formula	symmetry	experiment	functional	result
WPt<sub>3</sub>	No. 8	-	r2SCAN	density ρ 20.97 g/cc; formation energy with respect to competing phases 22 meV atom⁻¹; atomization energy per atom 6.54 eV/atom; DOS at the Fermi level 0.58 per eV per atom
CdTe	-	density 5.86 g/cm³ (300 K), cohesive energy 99 kcal/mol (ZnS type, atomization enthalpy at 298 K, thermochemical cycle)	r²SCAN+rVV10	density ρ 5.76 g/cc; atomization energy per atom 2.43 eV/atom
NaLiSc<sub>2</sub>Hf<sub>4</sub>S<sub>12</sub>	No. 12	-	r2SCAN	density ρ 4.44 g/cc; formation energy with respect to competing phases 4 meV atom⁻¹; atomization energy per atom 5.48 eV/atom
TiGe	No. 62	TiGe (orthorhombic, Pmm2): density 5.86 g/cm³	PBEsol	density ρ 6.41 g/cc; formation energy with respect to competing phases 31 meV atom⁻¹; DOS at the Fermi level 0.23 per eV per atom
Cs<sub>2</sub>La<sub>4</sub>IrSi<sub>11</sub>	No. 187	-	r2SCAN	density ρ 4.97 g/cc; formation energy with respect to competing phases 92 meV atom⁻¹; atomization energy per atom 4.74 eV/atom; DOS at the Fermi level 0.16 per eV per atom
Mg<sub>2</sub>VO<sub>3</sub>	No. 139	-	r2SCAN	density ρ 4.28 g/cc; formation energy with respect to competing phases 29 meV atom⁻¹; atomization energy per atom 5.48 eV/atom
Ti<sub>3</sub>C<sub>2</sub>Sb	No. 164	-	r2SCAN	density ρ 5.96 g/cc; formation energy with respect to competing phases 23 meV atom⁻¹; atomization energy per atom 6.13 eV/atom; DOS at the Fermi level 0.65 per eV per atom
ZrTe<sub>2</sub>O<sub>8</sub>	No. 15	-	r2SCAN	density ρ 5.71 g/cc; formation energy with respect to competing phases 59 meV atom⁻¹; atomization energy per atom 4.66 eV/atom